DFT results

Calculations on the (V(N) + Li(Al)) complex in aluminium nitride (AlN) (charge -2, spin 1/2, about Cs symmetry, nucleus: N with 3 Al at 1.83 Å and 1 Li at 2.02 Å, 4.87 Å from the atom with the most spin) with DD-PBE0 on HSE06 geometries yield an isotropic ¹⁴N hyperfine coupling a of 3.47 MHz, an axial ¹⁴N hyperfine coupling b (A∥ = a + 2b) of 0.30 MHz, a quadrupole coupling eQVzz/h of ¹⁴N of -0.49 MHz and a net spin on the atom (in its Voronoi cell) of 0.006 electrons.